First-principles data

Br2Cl4Rb2Sn (I4/mmm, No. 139) by PW91 (remark: doubtful: it includes the strain energy of another functional's geometry) => ΔE_mix vs. Fm-3m Rb2SnBr6 and Fm-3m Rb2SnCl6 3.708 meV/atom